DFT results

According to PBEsol, ordered SrGe₂Sb₁.₅As₀.₅ [Cm, no. 8] (lattice parameters set to Sr₂Sn₄Sb₃As values) (remark: without LO-TO splitting) has a highest phonon wavenumber at q = 0 (without LO–TO splitting) of 169 cm-1. According to PET-OMat-S (machine-learned potential), Sc₂SbS [R-3m, no. 166] has a stiffness matrix element C44 of 61.51 GPa, a νH of 0.260, a polycrystalline longitudinal sound velocity of 5.287 km/s, a transverse sound velocity vt of the polycrystalline aggregate of 3.013 km/s and a Debye temperature ΘD from the average sound velocity of 359.3 K. At the PBEsol level, wurtzite BeO (ε_[0001] = -1.5%, uniaxial) shows an E(ε) − E(0) of 2.297 meV per atom and a uniaxial stress (tension positive) of -6.761 GPa. According to revM06, KNa₂POS₃ [Cm, no. 8] (biaxially strained by +4.5% in the (001) plane, cell otherwise fixed) has a computed band gap Eg of 5.34 eV. According to SCAN0, Ba₂CuNiO₄ [C2/m, no. 12] (biaxially strained by -3% in the (001) plane, cell otherwise fixed) has a magnetic moment of 0.12 μ_B/atom. According to DD-RSH-CAM, BaIn₂PbCl₆ [R3, no. 146] (lattice parameters set to SrIn₂PbCl₆ values) has a computed band gap Eg of 4.52 eV. According to LDA, ordered Sc₀.₂₅Ga₀.₂₅Al₀.₅N [Pm, no. 6] (pressure: 16 GPa) has a computed minimum direct band gap of 3.453 eV. According to PBEsol, Sc₃Cu₂Sn₃ [P-62m, no. 189] (remark: without LO-TO splitting) has a highest phonon wavenumber at q = 0 (without LO–TO splitting) of 218 cm-1. In experiments on unstrained LiNbO3 (R3c), a = 5.148, c = 13.863 Å (297 K) and the density is 4.65 g/cm³ (congruent composition). At the r²SCAN level, ferroelectric LiNbO3 [R3c] (-2% biaxial strain in the (0001) plane) shows an a-axis lattice constant of 5.035 Å, a lattice parameter c of 14.05 Å, a density of 4.775 g/cm^3, an avg. NN distance rNN of 1.898 Å, a shortest Li nearest-neighbour distance of 1.997 Å and a longest center-to-vertex distance in the Li coordination polyhedron of 2.212 Å. According to HSE06, LuCuO₂ [P6₃/mmc, no. 194] has a computed minimum direct band gap of 4.158 eV. As measured, unstrained CaF2 (fluorite, Fm-3m) has a smallest direct gap of 11.7 eV (single crystal, Γ15-Γ1 interband transition, above exciton peak, reflection spectra). At the r²SCAN level, CaF₂ [Fm-3m, no. 225] (sheared by +3.38% between the [001] and [110] axes) shows a computed minimum direct band gap of 8.275 eV. According to r²SCAN, Cu₃InSnSe₂ [R-3m, no. 166] has a density of states within about 0.2 eV of the Fermi energy of 0.446 states/eV per atom. At the LDA level, Bi₃GaO [Pm-3m, no. 221] shows a density of states within about 0.2 eV of the Fermi energy of 0.837 states/eV per atom. At the RPA@r2SCAN level, ZrTaRu [I4mm, no. 107] shows a heat of formation of -0.39 eV/atom. According to r²SCAN, LiGaSeS [I2₁2₁2₁, no. 24] (biaxially strained by +1.5% in the (001) plane, cell otherwise fixed) (remark: without LO-TO splitting) has a highest phonon wavenumber at q = 0 (without LO–TO splitting) of 334 cm-1. At the mBEEF level, ordered Ta₀.₅Nb₀.₅Pt [C2/m, no. 12] (remark: doubtful: it includes the strain energy of another functional's geometry) shows a mixing energy relative to NbPt and TaPt in the Pmma structure of -4.677 meV per atom. At the r²SCAN level, LiBSe₂ [I-42d, no. 122] (pressure: 4.5 GPa) shows a lowest optical phonon frequency at Γ (imaginary shown as negative) of 95.21 cm-1, a mean electronic dielectric constant ε∞ of 5.910, a long-wavelength index of refraction (isotropic average) of 2.431 and a Δn (ne − no) of -0.004. At the r²SCAN level, ordered Sc₀.₅Al₀.₅N [R3m, no. 160] (remark: doubtful) shows a direction-averaged hole mass mh (harmonic mean) of 4.066 mₑ. According to r²SCAN, In₄NP₃ [R3m, no. 160] (+2% isotropic strain within the (0001) plane) has a (0001) out-of-plane strain of -1.174 %. According to PET-OMat-S (machine-learned potential), ordered Sr₀.₅Ca₀.₅O₂ [C2, no. 5] (+3% isotropic strain within the (001) plane) has an E(ε) − E(0) of 9.907 meV per atom and an average in-plane stress (tensile positive) of 3.571 GPa. At the HSE06 level, Tl2H2I3Br [Fmm2] (+1% biaxial strain in the (001) plane) shows a computed minimum direct band gap of 2.996 eV. At the r²SCAN level, MgTiZnPt [F-43m, no. 216] shows a density of states within about 0.2 eV of the Fermi energy of 0.464 states/eV per atom, a ⟨vF⟩ of 3.066 10⁵ m/s, a Drude plasma energy ħω_p averaged over directions of 2.585 eV and a direction-averaged resistivity scaling figure of merit (ρ0λ) of 20.48 10⁻¹⁶ Ω m². At the rVV10 level, HfSSe [P3m1] (-1% biaxial strain in the (0001) plane) (remark: without LO-TO splitting) shows a highest phonon wavenumber at q = 0 (without LO–TO splitting) of 312 cm-1. At the PBEsol level, ordered Ta₀.₅Nb₀.₅As₀.₅P₀.₅ [Pmm2, no. 25] shows a cell volume per atom of 16.3 A^3/atom.